Calculated properties

r²SCAN on r²SCAN+rVV10 geometries predicts that a freestanding HfO<sub>2</sub> membrane with (011) faces and 4 cation layers, derived from the polar oIII polymorph (Pca2_1) (polar axis c, bare) (remark: not checked against measurements) has an E(parent bulk) − E(monoclinic P21/c bulk) of 61.7 meV per cation.